amorphous indium gallium zinc oxide with an atomic ratio of In:Ga:Zn = 1:1:4, O atom (bonded to 3 In and 1 Zn; 3.90 Å from the defect) at interstitial H (charge -1; as a hydroxyl; nearest metals Ga at 2.5 Å, Zn at 2.7 Å, In at 2.8 Å, Ga at 3.4 Å and Zn at 3.6 Å) by LAK on r2SCAN geometries (remark: such values missed their lab check; a learned potential made the glass; metals trap two of the electrons, and in HSE06 such forms are almost never as stable as charge +1; includes a lasting rearrangement of the glass) => ¹⁷O NMR quadrupolar coupling parameter C_Q 2.23 MHz
bare Ru(0001), reaction [C2H5S]* + Ru(EtCp)2 → EtCp* + [C2H5S]Ru(EtCp) (Ru(EtCp)2 = bis(ethylcyclopentadienyl)ruthenium) at a full inhibitor layer of diethyl disulfide (bound by Et2S2 → 2 C2H5S*; 2.5 per nm²), 1.57 nm² cell by rev-vdW-DF2//r2SCAN+rVV10 (remark: not checked against measurements; from a constrained structure, not a true saddle) => apparent activation energy relative to the separated reactants 3.66 eV, ΔE‡ (from the adsorbed state) 4.15 eV
gas-phase ion-pair formation e⁻ + SiMe2F2 → SiMe2F⁺ + F⁻ + e⁻ by PBE0-D3(BJ)//ωB97X-D3(BJ) (remark: not checked against measurements) => thermochemical reaction threshold ΔE(0 K) 10.33 eV
amorphous indium gallium zinc oxide with an atomic ratio of In:Ga:Zn = 1:1:2, O atom (bonded to 1 Ga and 2 Zn; 3.05 Å from the defect) at an O vacancy holding one H (charge +1; as H on metal; the missing O was bonded to 2 In and 2 Zn; nearest metals Zn at 1.9 Å, In at 2.1 Å, In at 2.5 Å, Zn at 3.0 Å and Ga at 3.4 Å) by r2SCAN (remark: not checked against measurements; a learned potential made the glass; without the cell's charged background, about 0.2 eV higher per unit of positive charge; with the core hole its sign may differ) => O 1s XPS binding energy shift (initial-state approximation) referenced to the mean of all O sites in the defect-free film -0.64 eV, O 1s binding energy shift in the initial-state approximation, relative to the same atom without the defect 0.02 eV
isolated Pt atom on substrate-free 1T-TiS2 single layer with a cross-layer S vacancy pair on nearest-neighbour top and bottom sites by r2SCAN+rVV10 (remark: this method missed its lab check; the empty opening is metastable) => binding energy at the most stable site, relative to the free atom (positive = bound) 5.75 eV, saddle-point energy for permeation relative to the free atom -4.81 eV, formation energy at the most stable site, referenced to bulk Pt 0.36 eV, relative energy of the pass-through transition state (zero: Pt atom in its bulk) 1.30 eV, energy at the most stable site relative to an adatom on the pristine sheet -1.06 eV, transition-state energy of through-layer migration, adatom on the pristine layer as reference -0.12 eV
otherwise H-covered Ge(110), reaction Si3H8(g) → Si2H5* + SiH3* (dissociative adsorption) at two bonded surface atoms (bare Ge and bare Ge), 1.36 nm² cell by RPBE//r2SCAN+rVV10 (remark: r2SCAN+rVV10 missed its lab check on barriers) => transition-state energy relative to the adsorbed state 0.96 eV, TS energy vs. separated reactants 1.28 eV, Ea,rev 1.87 eV, overall kinetic barrier (largest cumulative energy climb between any state and a later one) 1.28 eV
gaseous Mo(CO)(PF3)⁻, doublet, anion of: carbonyl(trifluorophosphine)molybdenum by ωB97M-V//ωB97X-D3(BJ) => relative electronic energy of the quartet state (doublet = 0) 0.23 eV
SrTiO3 in Pm-3m, cubic perovskite structure, relaxed shear deformation along [110] on (001) by PBEsol (remark: in r2SCAN the structure is unstable, or nearly so, even before it's strained) => shear component of the Cauchy stress at an imposed shear strain of 1.4% 1.60 GPa, shear component of the Cauchy stress at an imposed shear strain of 3.5% 4.01 GPa, shear component of the Cauchy stress at an imposed shear strain of 7% 8.02 GPa, shear component of the Cauchy stress at an imposed shear strain of 10.5% 12.0 GPa, shear component of the Cauchy stress at an imposed shear strain of 14% 16.0 GPa, shear component of the Cauchy stress at an imposed shear strain of 17.5% 20.0 GPa
densified SiO2 glass, one CH4 molecule, single-cell bottleneck in a ring containing 7 silicon and 7 oxygen atoms, center-to-nearest-atom distance 1.84 Å in the pristine glass, closest approach 1.82 Å between H and O by r2SCAN+rVV10 (remark: not checked against measurements; the glass is a bond-switching model) => overall permeation barrier along the optimal minimum-energy path (MEP) through the glass, referenced to the isolated gas species 2.89 eV, percolation barrier for diffusion through the glass, measured from the deepest site 2.86 eV, ΔZPE (permeation barrier) 0.19 eV
gaseous SiCl3(NHMe), name: trichloro(methylamino)silane by r2SCAN-D4//ωB97X-D3(BJ) (remark: not checked against measurements) => vertical ionization energy 9.43 eV, AIE 8.89 eV, adiabatic electron affinity 0.47 eV, anion vertical detachment energy 2.54 eV
initially bare surface of amorphous HfO2 with sulfur replacing 0.8 oxygen atoms per square nanometer, 1.20 nm² surface cell by r2SCAN+rVV10 (remark: one patch of a glass that a learned potential made) => N_broken (back bonds, per cell) 0.0
P21/c ZrO2 co-doped with 6.25% Nb on the cation sublattice and 3.12% N on the anion sublattice, fully relaxed Zr30Nb2O62N2 supercell, one special quasi-random structure by r2SCAN+rVV10 => mean Bader charge on Nb atoms 2.77 e, mean Bader charge on Zr atoms 2.68 e, mean Bader charge on O atoms -1.33 e, mean Bader charge on N atoms -1.59 e
hydrogen-covered silicon (110) surface, reaction SnCl4(g) + H* → SnCl3* + HCl(g) (exchange with a surface group; the two bonds swap partners) at a surface Si atom, 1.25 nm² surface cell by transition-state theory on HSE06-D3(BJ)//r2SCAN+rVV10 with a ωB97M-V cluster correction (remark: not checked against measurements) => log10 k (s⁻¹) for barrier crossing from the adsorbed state, 800 °C 3.0, log10 k (s⁻¹) for barrier crossing from the adsorbed state, 1000 °C 4.6
isolated Na⁰–Al⁰ atom pair, lowest-lying state found, rV(r)/(Z_1Z_2) in atomic units by scalar-relativistic r2SCAN (remark: not checked against measurements) => Coulomb screening function at an internuclear distance of 0.8 Å 0.0364, Coulomb screening function at an internuclear distance of 0.9 Å 0.0251, Coulomb screening function at an internuclear distance of 1 Å 0.0177, Coulomb screening function at an internuclear distance of 1.1 Å 0.0129, Coulomb screening function at an internuclear distance of 1.2 Å 0.00976, Coulomb screening function at an internuclear distance of 1.3 Å 0.00758
ordered In0.125Al0.875N in Cm, nickel substituting for aluminum (NiAl), ordered compound, not a random alloy, Wyckoff site 2a, 4 × N at d_avg = 1.91 Å by r2SCAN with HSE06 band edges (remark: this method missed its lab check on levels) => ZPL (h⁺ capture at q = -1) 2.32 eV, structural relaxation energy after a defect of charge -1 captures a hole 0.51 eV, average vibrational quantum for hole capture by a center of charge -1 75 meV, lower-bound estimate of the Huang–Rhys parameter S for hole trapping in charge state -1 6.7, classical energy barrier for hole capture by multiphonon emission at charge -1 1.63 eV, spectral width of the emission at T = 300 K (h⁺ capture, initial q = -1) 0.49 eV
CNH2* dissociation to CNH* + H* over the hexagonal MoSi2(10-11) surface with Si termination by rev-vdW-DF2 (remark: not checked against measurements) => energy of reaction with all species adsorbed separately -0.31 eV